Compound, Space group, Functional, Enthalpy of mixing ΔH_mix from the Pm end members Sr₃IrC₃P₂N and Sr₃RhC₃P₂N [meV atom⁻¹]
Sr₆IrRhC₆P₄N₂, "Pm, #6", N12, -6.910